{"formula": "gas-phase dissociative ionization e⁻ + GaMe2(OPh) → GaMe2⁺ + OPh + 2 e⁻", "xc": "B2GP-PLYP-D3(BJ)//ωB97X-D3(BJ)", "remark": "not checked against measurements; spin-contaminated", "0 K thermochemical threshold energy [eV]": 9.60}